ordered Ge0.5Si1.5C3 in Cm, No. 8, at a pressure of 5 GPa; HSEsol; near-Fermi-level density of states (DOS, window half-width ≈ 0.2 eV) 0.106 states/eV per atom
Ni2In3 in P-3m1, No. 164, biaxially strained by +2% in the (11-20) plane; DFT-r2SCAN; out-of-plane strain normal to (11-20) -1.665 %
ordered Ba0.5Ca0.5BiO2I in Amm2, No. 38; DFT (LDA) (remark: doubtful: it includes the strain energy of another functional's geometry); ΔHf -2.13 eV per atom
YCd2AsO6 in R3, No. 146; HISS; average volume per atom 11.9 A^3/atom
SrWF6 in P312, No. 149; DFT-HSE06; calculated band-gap energy 0.00 eV
Y6In2O in Fm-3m, No. 225; DFT-HSE06; calculated band-gap energy 0.00 eV
Pb2Sn2S3Se in R-3m, -4.5% uniaxial strain along [0001]; MACE-MPA-0 (machine-learned potential); average volume per atom 26.5 A^3/atom
CaIn2As2 in R-3m; r2SCAN0; calculated band-gap energy 1.14 eV
YHBrI in P63mc, No. 186; rVV10; average volume per atom 24.6 A^3/atom
BiSbTe3 in P2/m, No. 10; r2SCAN+D3(BJ); d_min(Te–first shell) 2.985 angstrom; maximum first-shell Te–neighbour separation r_max 3.225 angstrom
tetragonal copper(I) sulfide; DFT-r2SCAN (remark: without LO-TO splitting); ω_max(Γ) 324 cm⁻¹
InGaAl2N4 in R-3m, +2% biaxial strain in the (0001) plane, other dimensions held; PET-OMat-S (machine-learned potential); strain energy 13.20 meV/atom; average in-plane stress (tensile positive) 10.19 GPa
AlBAs2 in R3m, No. 160, at a pressure of 15 GPa; DFT-r2SCAN (remark: without LO-TO splitting); ω_max(Γ) 735 cm⁻¹
RbKTe in P4/nmm, No. 129; DFT-PBEsol; G_VRH 6.54 GPa; Young's modulus (Voigt–Reuss–Hill average) 16.85 GPa; elastic stiffness c11 22.16 GPa; elastic stiffness c12 5.14 GPa; elastic stiffness c13 10.16 GPa
TaZr2 in P6/mmm, No. 191; DFT-PBEsol; compression modulus 131 GPa
Sr2MgCu in P4mm; DFT-PBEsol; compression modulus 24 GPa